Calculated properties

r2SCAN predicts that tetragonal ordered Zr<sub>0.8</sub>Ti<sub>0.2</sub>N (I4/m, #87) has a bulk modulus K of 263 GPa. r2SCAN gives orthorhombic SbTi<sub>2</sub>Zr (Cmcm, #63) a bulk modulus K of 117 GPa. r2SCAN+rVV10 predicts that Ga4GeSb2Se (I-42m) has a bulk modulus K of 58 GPa. r2SCAN gives monoclinic Au<sub>3</sub>LaY<sub>2</sub> (P2<sub>1</sub>/m, #11) a bulk modulus K of 81 GPa. r2SCAN gives cubic Na<sub>2</sub>NiSr<sub>6</sub> (Fm-3m, #225) a bulk modulus K of 13 GPa. r2SCAN+rVV10 predicts that orthorhombic Ag<sub>2</sub>SiTe<sub>3</sub> (Imm2, #44) has a bulk modulus K of 47 GPa. r2SCAN gives Sc6Fe2Pb (Immm) a bulk modulus K of 67 GPa. r2SCAN+rVV10 predicts that rhombohedral Ga<sub>4</sub>HgSb<sub>4</sub>Te (R3m, #160) has a bulk modulus K of 53 GPa. r2SCAN gives La6Al3S14 (P3) a bulk modulus K of 62 GPa. r2SCAN+rVV10 predicts that orthorhombic BaCdO<sub>2</sub> (Pnma, #62) has a bulk modulus K of 99 GPa. r2SCAN gives monoclinic SbSnTe<sub>3</sub> (P2<sub>1</sub>/m, #11) a bulk modulus K of 24 GPa. r2SCAN gives monoclinic O<sub>2</sub>Sc<sub>5</sub> (C2/m, #12) a bulk modulus K of 93 GPa. r2SCAN+rVV10 predicts that CdGa4As4S (R3m) has a bulk modulus K of 72 GPa. r2SCAN gives alpha-Cr<sub>2</sub>O<sub>3</sub> a bulk modulus K of 234 GPa. In the lab, it shows a bulk modulus of 233.9 GPa (α-Al2O3 type (trigonal), single crystal, 293 K, adiabatic, Hill average, ultrasonic pulse). r2SCAN predicts that orthorhombic CaCd<sub>2</sub> (Imma, #74) has a bulk modulus K of 42 GPa. r2SCAN predicts that orthorhombic Ge<sub>2</sub>LaPt (Immm, #71) has a bulk modulus K of 111 GPa.